First-principles data

## SnHfSe₃ (space group P2₁/m, no. 11)
optB88-vdW results
volume: 28.0 Å3/atom

## Zr6MoRh (space group I4/mmm), (100) surface, 9.3 Å film
r²SCAN results
calculated E_gap: 0.00 eV

## Mo8CP3 (space group P422)
r²SCAN results
volume: 13.5 Å3/atom

## NiAg₂Cu₄ (space group I4mm, no. 107)
r²SCAN results
volume: 12.9 Å3/atom

## LaYBC2 (space group I4mm), neutral La-on-Y antisite, 25-atom cell, from the pure elements
PET-OMAD-S (machine-learned potential) results
formation energy: 0.39 eV

## zinc blende AlSb, Au replacing Al, 1 of 27 replaced
r²SCAN results
remark: doubtful: the moment doesn't fit the electron count, so bands are partly filled on this k-mesh
net spin magnetisation per cell: 1.25 μ_B
largest local spin magnetic moment μ_spin: 0.138 μ_B

## Cd₃Zn₂S₂Se₃ (space group R3m, no. 160), (112̄0) face, 6.1 Å slab
r²SCAN results
surface formation energy: 0.39 J m-2

## CaLa2Zn3 (space group P4/mmm), Cd substituting for Zn (next to 4 Ca and 4 La), 1 in 12
r²SCAN results
cell length a: 3.740 Å
lattice parameter c: 11.20 Å
mean dopant-site bond length (CN = 8): 3.314 Å
relative change in volume per atom: 0.620 %

## EuGe2-type BaSi₂, Ca replacing Ba, 16.7% Ca-doped
HSE06 results
average DOS within approximately ±0.4 eV of the Fermi level: 0.184 states/eV per atom

## CaNiCuSi2 (space group I-4m2), neutral Cu vacancy, 25-atom cell
HSE06 results
average DOS within approximately ±0.4 eV of the Fermi level: 0.379 states/eV per atom

## HfFe2Al (space group P4/mmm), Zr substituting for Hf, 12.5% Zr
PBEsol+SOC results
remark: doubtful: the result may owe much to the strain of another method's geometry
average DOS within approximately ±0.4 eV of the Fermi level: 1.060 states/eV per atom
net spin magnetisation per cell: 5.72 μ_B
largest local spin magnetic moment μ_spin: 0.586 μ_B
largest absolute orbital contribution to an atom's magnetic moment: 0.042 μ_B

## SbGaS₂Te (space group Cc, no. 9), (010) face, 9.3 Å slab
HSE06 results
calculated E_g^dir: 1.584 eV

## 1T-NbSe₂
BEEF-vdW results
average DOS within approximately ±0.4 eV of the Fermi level: 0.558 states/eV per atom

## HfPd₅Cu₂ (space group I4/mmm, no. 139)
HSE06 results
average DOS within approximately ±0.2 eV of the Fermi level: 0.187 states/eV per atom

## TiSnS2Se2 (space group P3m1), Sb substituting for Se (site 3 of 4), 1 in 16
rVV10 results
calculated ε(lowest unoccupied) − ε(highest occupied): 0.000 eV

## RbLi2F3 (space group Immm)
GGA-PBEsol results
VRH shear modulus G: 17.30 GPa
VRH Young's modulus: 46.40 GPa
c11: 75.99 GPa
c12: 73.62 GPa
c13: 15.27 GPa